Task: estimate the DFT (LDA) result for Zr2FeN [P63/mmc].
Answer: compression modulus 189 GPa

Q: What does DFT-PBEsol give for CoMoSe4 [P2/c]?
A: The compression modulus is 117 GPa.

Task: estimate the PET-OMat-S (machine-learned potential) result for Ru2CoPt4Cu [P4/mmm].
Answer: compression modulus 226 GPa

Task: estimate the SevenNet-0 (machine-learned potential) result for ordered La3InSn0.5Ge0.5 [F222].
Answer: compression modulus 34 GPa

Q: What does GFN1-xTB (tight binding) give for diamond-cubic Ge?
A: The compression modulus is 69 GPa.
When Ge (Fd-3m) is measured, the bulk modulus is 77.2 GPa (diamond, 298 K).

Q: What does MACE-MPA-0+D3(BJ) (machine-learned potential) give for Na2H4ScO4Cl [P4/nmm]?
A: The compression modulus is 29 GPa.

Q: What does SevenNet-l3i5 (machine-learned potential) give for PdFe4Co4Ni [P4mm]?
A: The compression modulus is 203 GPa.

Task: estimate the DFT (r2SCAN) result for YCuAlGa [Cmc21].
Answer: compression modulus 92 GPa